Calculated properties

formula, space group, theory, remark, result
Cu4AgAl3, Pmma, r²SCAN, -, "width of the hyperbolic frequency range 0.00 eV; mean ε2 over 800–2500 nm (interband only, no Drude term) 41"
Sn4IrLi, I4/mcm, r²SCAN, -, Fermi-level density of states 0.20 per eV per atom
Rh2Tl5Cl12, C2/m, r2SCAN+rVV10, -, minimum rhodium–chlorine bond distance d_min 2.33 Å; minimum thallium–chlorine bond distance d_min 2.65 Å
Ga3In2Ag8, P2/m, r²SCAN, -, "optical dielectric constant (real part, 633 nm) -20; imaginary relative permittivity (2nk) at 633 nm 18"
perovskite YGaO3, Pnma, r2SCAN shifted to the HSE06 gap, -, zero-frequency electronic refractive index 1.97; ε∞ 3.89; RI at 589 nm 2.00; zero-frequency electronic birefringence Δn(0) 0.029; optical anisotropy Δn (589 nm) 0.031; Abbe number 50
PaAgTl2S4, P2/m, r2SCAN+rVV10, -, Pa 5f orbital occupancy per atom 1.7; occupied Pa 5f band centre relative to the VBM -1.80 eV; S 3p orbital occupancy per atom 4.5; occupied S 3p band centre relative to the VBM -2.78 eV
PaBa2LiS5, Cmc21, r2SCAN+rVV10, -, average Bader volume of Li 3.7 Å3; average Bader volume of Ba 26.6 Å3; average Bader volume of Pa 19.0 Å3; average Bader volume of S 32.0 Å3
Sc4Ni2RhAu, R-3m, r²SCAN, -, "width of the hyperbolic frequency range 0.00 eV; mean ε2 over 800–2500 nm (interband only, no Drude term) 21"
InBa3Cl3F6, P63/m, r²SCAN, -, mh* (∥ c) 0.80 m₀
V2MnTl2Se6, C2/m, r2SCAN+rVV10, -, magnetic moment per atom 0.6 μB/atom
Cu4YCa2Ge4, Immm, r²SCAN, "metallic, and in good metals electrons carry most of the heat", ratio of bulk modulus to shear modulus 1.50; longitudinal sound velocity 5.24 km/s; transverse elastic wave velocity vt 3.11 km/s; average speed of sound 3.45 km/s; Debye temperature TD 393 K; κ_min 0.94 W m⁻¹ K⁻¹
ZnIr2CoSc4, R-3m, r²SCAN, -, "unsigned on-site spin magnetic moment (Co, w/ SOC) 1.45 Bohr magnetons"